Calculated properties

## CoNi$_{2}$Si$_{3}$P$_{6}$ in C2
PBEsol results
DOS near E$_{F}$ (about ±0.4 eV): 0.443 states/eV per atom
polycrystalline shear modulus in the Voigt-Reuss-Hill approximation: 38.97 GPa
Young's modulus (Voigt–Reuss–Hill average): 105.4 GPa
maximum phonon frequency at Γ (simulation cell): 520.6 cm^-1
E$_{mix}$ (ref. NiSiP$_{2}$ and CoSiP$_{2}$, both P$\bar{4}$m2): 1.707 meV/atom
ν (Hill average): 0.352

## Pd in Fm$\bar{3}$m
HSE12s results
DOS near E$_{F}$ (about ±0.4 eV): 1.405 states/eV per atom

## Mg4IrMn in I422
LDA+SOC results
DOS near E$_{F}$ (about ±0.4 eV): 0.810 states/eV per atom
maximum site-projected spin moment: 3.358 Bohr magnetons
maximum absolute local orbital moment: 0.037 Bohr magnetons

## In$_{2}$CuGa$_{3}$O$_{6}$ in C2/m
r²SCAN+SOC results
DOS near E$_{F}$ (about ±0.4 eV): 0.206 states/eV per atom

## zvyagintsevite (Pd$_{3}$Pb)
TPSS results
DOS near E$_{F}$ (about ±0.4 eV): 0.441 states/eV per atom

## Sr$_{5}$CaMg$_{2}$Ag$_{4}$ in I4/mmm, lattice parameters set to BaSr$_{5}$Mg$_{2}$Ag$_{4}$ values
PBEsol+SOC results
DOS near E$_{F}$ (about ±0.4 eV): 0.777 states/eV per atom

## ScFeCo$_{2}$C in P4/mmm
HSE06 results
DOS near E$_{F}$ (about ±0.4 eV): 0.203 states/eV per atom
spin polarization ratio near the Fermi energy: -41.80 %
maximum site-projected spin moment: 2.712 Bohr magnetons

## K$_{4}$GaB$_{3}$C$_{4}$ in Imm2
r2SCAN results
DOS near E$_{F}$ (about ±0.4 eV): 0.141 states/eV per atom
maximum phonon frequency at Γ (simulation cell): 1133 cm^-1
E$_{mix}$ (ref. KBC and KGaC, both P63/mmc): 134.3 meV/atom